Calculated properties

| Compound | System | Method | Remark | Total energy referenced to the bulk rutile structure (space group P42/mnm) [meV per cation] | E_bulk(parent crystal) − E_bulk(rutile, P42/mnm) [meV per cation] |
|---|---|---|---|---|---|
| a free-standing (001) film of 5 cation layers cut from α-PbO2-type (Pbcn) TiO2 | indexed on a 4.5 × 5.5 × 4.9 Å cell, bare | r²SCAN on r²SCAN+rVV10 geometries | not checked against measurements; these methods wrongly put other TiO2 phases below rutile | 398.2 | -19.5 |